According to r²SCAN, for the best-conducting or the mean polarisation, InPt4Sc3 (Pmma, #51) (remark: above a zero of ε1 at 2.47 eV that is too damped to count) has an energy ħω_pl of the lowest plasma resonance (highest-conductivity or mean polarisation) of 11.98 eV.
According to DFT (LDA), Bi2Te (P-3m1) has an incompressibility of 45 GPa.
According to r²SCAN+rVV10, the (001) surface of Tl2HfSeS2 (P21/m) has a valence band maximum below the vacuum level of 4.34 eV.
According to DFT-r2SCAN, Pt7InGe2 (I4/mmm) has a twice the first moment of the Eliashberg function α²F(ω) of 53.8 meV² and a logarithmic moment ω_log of the Eliashberg spectral function at the r2SCAN level of 9.6 meV.